[DFT-HSE06] C15 Os2Th, neutral missing Th atom (VTh), 24-atom cell: DOS near EF (about ±0.4 eV) = 0.678 states/eV per atom